First-principles data

With r2SCAN+rVV10, we obtain for the reaction Ru(tmm)(CO)3 → C7H5O3Ru* + H* (by C-H scission; Ru(tmm)(CO)3 = tricarbonyl(trimethylenemethane)ruthenium) at a full inhibitor layer of CF3COOH (bound by CF3COOH → C2O2F3* + ½ H2; 6.3 per nm²), less one molecule per cell, on bare Ru(0001) (1.57 nm² cell) (remark: the inhibitors move aside, over an unknown barrier) a net Bader charge of the reacting Ru atom at the TS of 0.12 e, a net Bader charge of the reacting C atom at the TS of -0.33 e and a net Bader charge of the reacting H atom at the TS of -0.02 e.